First-principles data

r²SCAN+rVV10 run on Ta adatom on Mo(110) finished: nearest-neighbour distance to Mo at the preferred adsorption site = 2.48 angstrom, height above the topmost atom of the clean surface at the most stable adsorption site = 1.89 angstrom, Bader partial charge at the energetically preferred site = 0.25 e, abs(μ_spin) on the adatom (Hirshfeld, lowest site) = 0.00 μ_B